DFT results

Within r2SCAN, Cu2ZnO4 (I41/a) is found to have a length of lattice vector a of 5.348 Å, a lattice parameter c of 9.500 Å, a density of 6.270 g/cc, an average distance from each atom to its closest neighbor of 1.872 Å, a shortest Cu nearest-neighbour distance of 1.828 Å and a distance from copper to the furthest atom in its first coordination sphere of 1.841 Å. Fe2Mg2OTe3 (P-4m2) (spins up-down-up-down) was studied in PBEsol, where its net spin moment equals 0.00 μ_B/atom. Within r2SCAN50, MgNiSn2O6 (R3) (spins alternating (0001) planes) is found to have a cell volume per atom of 10.8 A^3/atom. Within PBEsol, cubic double perovskite Ba2ZnWO6 is found to have a median of the optical transition energies of 7.632 eV.